DFT results

crystal  system  functional  remark  result
amorphous InGaZnO4 (cooled at 3 K/ps)  O atom (neighbours In at 2.19 Å (which has 5 O), In at 2.21 Å (5 O), In at 2.23 Å (5 O), In at 2.32 Å (6 O); 2.64 Å from the defect) at an O vacancy (charge +1; the missing O was bonded to 2 In and 1 Zn; nearest metals Zn at 1.9 Å, In at 2.0 Å, In at 2.0 Å, Ga at 3.3 Å and Zn at 3.6 Å)  LAK on r²SCAN geometries  a learned potential made the glass; this form is never the stable one in HSE06  s-projected atomic spin population (PAW sphere) 0.011 electrons; atomic p spin population (PAW sphere) 0.073 electrons
bare α-Al2O3(1-102)  recoil ejection of Al from the surface, kick along the outward normal to the Al atom, which has 5 Al-O bonds to the surface and lies 0.41 Å below the highest atom, 1.22 nm² cell at 0 K  HSE06 on r²SCAN geometries  not checked against measurements  vertical dissociation energy for removing a neutral aluminum atom at fixed geometry 16.03 eV
aqueous cleavage of the Si-O bond of Si(OH)2-O in the ring Si(OH)2O(Si(OH)2O)3 (a cluster model of SiO2) by H3PO4  3 further explicit waters, etchant at 1 mol/L, associative path  ωB97M-V/SMD//B3LYP-D4  this method missed its lab check; the change with temperature is unreliable  Δ‡G at 80 °C (greatest increase from the reactants or any preceding local minimum) 70.3 kJ mol⁻¹; log10(k_Eyring/s⁻¹) per bond at 80 °C with 1 mol/L etchant 2.5; Δ‡G at 160 °C (greatest increase from the reactants or any preceding local minimum) 89.8 kJ mol⁻¹; log10(k_Eyring/s⁻¹) per bond at 160 °C with 1 mol/L etchant 2.1
amorphous SiO2 on amorphous InGaZnO4 (model 2)  added F atom (bonded to 2 Zn at 1.95 to 2.02 Å and 1 In at 2.36 Å; 1.0 Å into the amorphous InGaZnO4 from the interface) at an O vacancy with added 2 F (charge 0; 1.5 Å into the amorphous InGaZnO4 from the interface) in a stack  HSE06  one small model of the interface; includes a wider rearrangement of the stack  ground-state intrinsic atomic orbital (IAO) charge on the fluorine atom -0.70 e